{"compound": "diamond (C)", "system": "complex of O on a lattice site and Ge on a lattice site, q = -1, S = 1/2, approximately C1 symmetry", "method": "r2SCAN on HSE06 geometries", "total net spin on carbon atoms [electrons]": 0.91, "total net spin on germanium atoms [electrons]": 0.00, "total net spin on oxygen atoms [electrons]": 0.09}
{"compound": "4H-SiC", "space_group": "P63mc", "system": "vanadium (V, which isn't a vacancy) on Si's site next to interstitial H, 4H polytype, charge -2, spin 1, on the quasi-cubic site of Si, about Cs symmetry", "method": "DD-PBE0 on HSE06 geometries", "total net spin on carbon atoms [electrons]": 0.04, "total net spin on hydrogen atoms [electrons]": 0.06, "total net spin on silicon atoms [electrons]": 0.12, "total net spin on vanadium atoms [electrons]": 1.77}
{"compound": "monoclinic HfO2", "space_group": "P21/c", "system": "C on O's site next to Sc on Hf's site, charge +2, spin 1/2, on the O site with 3 Hf at a mean 2.08 Å, about C1 symmetry", "method": "PBEsol on HSE06 geometries", "total net spin on carbon atoms [electrons]": 0.48, "total net spin on hafnium atoms [electrons]": 0.19, "total net spin on oxygen atoms [electrons]": 0.32, "total net spin on scandium atoms [electrons]": 0.01}